Computed values

Compound; System; Method; Remark; Result
the aqueous cleavage of the Si-N bond of Si(OH)3-NH2 (a cluster model of silicon nitride) by HF; 4 further explicit waters, etchant at 1 mol/L, associative path; PBE0-D3(BJ)/SMD//B3LYP-D4; this method missed its lab check; "Gibbs energy of the reactant complex relative to the separated reactants (25 °C) -5.8 kJ/mol; Gibbs energy of the first transition state relative to the separated reactants (Si-F forms, 25 °C) 13.1 kJ/mol; Gibbs energy of the intermediate relative to the separated reactants (adduct, 25 °C) -38.5 kJ/mol; Gibbs energy of the second transition state relative to the separated reactants (Si-N breaks, 25 °C) -18.9 kJ/mol; Gibbs energy of the product complex relative to the separated reactants (25 °C) -46.9 kJ/mol"
wet-etch step in which HBr in water breaks the Al-As bond of the AlAs cluster model AlCl2(H2O)-AsH2; direct mechanism with no adduct intermediate, 3 additional explicit waters, preformed etchant complex at 1 mol/L; LC-ωPBE-D3(BJ)/SMD//B3LYP-D4; "this method missed its lab check; includes the metal's uptake of water; the metal may hold too few waters"; "Gibbs energy of the reactant complex relative to the separated reactants (25 °C) 4.3 kJ/mol; Gibbs energy of the first transition state relative to the separated reactants (H transfer, 25 °C) 15.3 kJ/mol; Gibbs energy of the intermediate relative to the separated reactants (with the bond whole and no new group other than water on the metal, 25 °C) -85.5 kJ/mol; Gibbs energy of the second transition state relative to the separated reactants (Al-Br forms and Al-As breaks, 25 °C) -37.5 kJ/mol; Gibbs energy of the product complex relative to the separated reactants (25 °C) -76.2 kJ/mol"
the aqueous cleavage of the Si-N bond of Si(OH)3-NHSi(CH3)3 (a cluster model of SiCN) by water (helped by H3PO4); 3 further explicit waters, etchant at 1 mol/L, associative path; ωB97M-V/C-PCM//B3LYP-D4; this method missed its lab check; "Gibbs energy of the reactant complex relative to the separated reactants (25 °C) 4.5 kJ/mol; Gibbs energy of the first transition state relative to the separated reactants (Si-O forms, 25 °C) 28.9 kJ/mol; Gibbs energy of the first intermediate relative to the separated reactants (adduct, 25 °C) 31.6 kJ/mol; Gibbs energy of the second intermediate relative to the separated reactants (adduct, 25 °C) 18.5 kJ/mol; Gibbs energy of the third transition state relative to the separated reactants (Si-N breaks, 25 °C) 30.2 kJ/mol; Gibbs energy of the product complex relative to the separated reactants (25 °C) -54.8 kJ/mol"
NH2O⁻-mediated Ge–Si bond scission in the SiGe model cluster GeH3-SiH3 in water; explicit solvation by 3 extra waters, 1 molar etchant, direct channel, not via an adduct; ωB97M-V/SMD//B3LYP-D4; this method missed its lab check; "Gibbs energy of the reactant complex relative to the separated reactants (25 °C) 28.2 kJ/mol; Gibbs energy of the intermediate relative to the separated reactants (with the bond broken and a new group on the center, 25 °C) 97.7 kJ/mol; Gibbs energy of the second transition state relative to the separated reactants (H transfer, 25 °C) 119.7 kJ/mol; Gibbs energy of the product complex relative to the separated reactants (25 °C) 16.9 kJ/mol"
Si-O bond cleavage of cluster Si(C6H5)(OH)2-OSiH3 (modelling a low-k film or a silane monolayer) by aqueous HF; microsolvated by 3 extra waters, 1 mol/L etchant, associative route; ωB97M-V/C-PCM//B3LYP-D4; this method missed its lab check; "Gibbs energy of the reactant complex relative to the separated reactants (25 °C) 15.3 kJ/mol; Gibbs energy of the first transition state relative to the separated reactants (Si-F forms, 25 °C) 62.2 kJ/mol; Gibbs energy of the first intermediate relative to the separated reactants (adduct, 25 °C) 52.6 kJ/mol; Gibbs energy of the second intermediate relative to the separated reactants (adduct, 25 °C) 38.9 kJ/mol; Gibbs energy of the third transition state relative to the separated reactants (Si-O breaks, 25 °C) 38.7 kJ/mol; Gibbs energy of the product complex relative to the separated reactants (25 °C) 7.7 kJ/mol"
oxidation of the Si–Ge bond in the SiGe cluster model Si(GeH3)(OH)2-GeH3 by H2O2 in aqueous solution; etchant 1 mol/L, concerted oxidation, no added explicit water molecules; PBE0-D3(BJ)/SMD//B3LYP-D4; this method missed its lab check; "Gibbs energy of the reactant complex relative to the separated reactants (25 °C) 22.1 kJ/mol; Gibbs energy of the transition state relative to the separated reactants (Si-O forms, Ge-O forms, Si-Ge breaks, O-O breaks and H transfer, 25 °C) 111.7 kJ/mol; Gibbs energy of the product complex relative to the separated reactants (25 °C) -442.9 kJ/mol"
wet-etch step in which OH⁻ cleaves the Si-O bond of SiH2(GeH3)-OH, a cluster representing SiGe, in aqueous solution; microsolvated by 3 extra waters, 1 mol/L etchant, associative route; DLPNO-CCSD(T)/CBS//B3LYP-D4 plus ωB97M-V/SMD solvation; this method missed its lab check; "Gibbs energy of the reactant complex relative to the separated reactants (25 °C) -16.2 kJ/mol; Gibbs energy of the first transition state relative to the separated reactants (Si-O forms, 25 °C) 49.3 kJ/mol; Gibbs energy of the intermediate relative to the separated reactants (adduct, 25 °C) 2.3 kJ/mol; Gibbs energy of the second transition state relative to the separated reactants (Si-O breaks and H transfer, 25 °C) 43.4 kJ/mol; Gibbs energy of the product complex relative to the separated reactants (25 °C) -17.0 kJ/mol"
aqueous-phase hydrolysis of the W-O linkage by water in the WO2(OH)-OWO2OH cluster representing WO3; neat H₂O, hydrolytic route, 3 added explicit H₂O; PBE0-D3(BJ)/SMD//B3LYP-D4; "this method missed its lab check; includes the metal's uptake of water; the metal may hold too few waters; forms with a further bridge, which can be much lower, were left out"; "Gibbs energy of the reactant complex relative to the separated reactants (25 °C) -29.0 kJ/mol; Gibbs energy of the transition state relative to the separated reactants (W-O breaks, 25 °C) -3.1 kJ/mol; Gibbs energy of the product complex relative to the separated reactants (25 °C) -3.0 kJ/mol"
wet-etch step in which HCl in water breaks the Ge-O bond of the SiGe cluster model Ge(SiH3)3-OH; 3 more waters included explicitly, 1 mol dm⁻³ etchant with its components already associated, proceeds associatively; ωB97M-V/C-PCM//B3LYP-D4; this method missed its lab check; "Gibbs energy of the reactant complex relative to the separated reactants (25 °C) 5.0 kJ/mol; Gibbs energy of the first transition state relative to the separated reactants (Ge-Cl forms, 25 °C) 15.5 kJ/mol; Gibbs energy of the intermediate relative to the separated reactants (adduct, 25 °C) -24.0 kJ/mol; Gibbs energy of the product complex relative to the separated reactants (25 °C) -25.9 kJ/mol"
Zr-O bond breaking by F⁻(aq) in ZrO2 modeled as a Zr(OH)F2-OZr(OH)3 cluster; 3 additional explicit H₂O, etchant at 1 mol L⁻¹, path starting with binding of the new group at the metal center; PBE0-D3(BJ)/SMD//B3LYP-D4; "this method missed its lab check; includes the metal's uptake of water; the metal may hold too few waters; forms with a further bridge, which can be much lower, were left out"; "Gibbs energy of the reactant complex relative to the separated reactants (25 °C) -48.6 kJ/mol; Gibbs energy of the first transition state relative to the separated reactants (Zr-F forms and H transfer, 25 °C) -30.1 kJ/mol; Gibbs energy of the first intermediate relative to the separated reactants (with the bond whole and a new group other than water on the metal, 25 °C) -90.1 kJ/mol; Gibbs energy of the second transition state relative to the separated reactants (H transfer, 25 °C) -52.2 kJ/mol; Gibbs energy of the second intermediate relative to the separated reactants (with the bond whole and a new group other than water on the metal, 25 °C) -104.2 kJ/mol; Gibbs energy of the third transition state relative to the separated reactants (Zr-O breaks, 25 °C) -46.0 kJ/mol"
Ti–O bond cleavage in Ti(OH)3-OTi(OH)3 (TiO2 cluster model) by two HF molecules in aqueous solution; 3 more waters included explicitly, 1 mol dm⁻³ etchant with its components already associated, metal first takes up the new ligand; ωB97M-V/C-PCM//B3LYP-D4; "this method missed its lab check; includes the metal's uptake of water; the metal may hold too few waters; forms with a further bridge, which can be much lower, were left out"; "Gibbs energy of the reactant complex relative to the separated reactants (25 °C) -22.1 kJ/mol; Gibbs energy of the first transition state relative to the separated reactants (Ti-F forms, 25 °C) -10.3 kJ/mol; Gibbs energy of the first intermediate relative to the separated reactants (with the bond whole and a new group other than water on the metal, 25 °C) -48.9 kJ/mol; Gibbs energy of the second transition state relative to the separated reactants (Ti-F forms, 25 °C) -36.8 kJ/mol; Gibbs energy of the second intermediate relative to the separated reactants (with the bond whole and a new group other than water on the metal, 25 °C) -101.6 kJ/mol; Gibbs energy of the third transition state relative to the separated reactants (Ti-O breaks, 25 °C) -42.5 kJ/mol"
the aqueous cleavage of the Ti-N bond of TiF3-NHTi(OH)3 (a cluster model of the oxidised surface of a nitride of Ti) by water; 3 further explicit waters, in pure water, hydrolysis; LC-ωPBE-D3(BJ)/SMD//B3LYP-D4; "this method missed its lab check; includes the metal's uptake of water; the metal may hold too few waters; forms with a further bridge, which can be much lower, were left out"; "Gibbs energy of the reactant complex relative to the separated reactants (25 °C) -80.0 kJ/mol; Gibbs energy of the transition state relative to the separated reactants (Ti-N breaks, 25 °C) -47.1 kJ/mol; Gibbs energy of the product complex relative to the separated reactants (25 °C) -142.3 kJ/mol"